{"compound": "cassiterite (SnO₂)", "system": "shear strain of +1.5% between the [110] and [001] directions", "lab value": "unstrained SnO2 (rutile, P42/mnm): band gap 3.7 eV (0 K)", "method": "evGW@r2SCAN", "calculated band gap [eV]": 3.61}
{"compound": "Y2TiAg6", "space_group": "P6/mmm", "method": "DFT (LDA)", "remark": "doubtful: it includes the strain energy of another functional's geometry", "formation energy [eV per atom]": -0.11}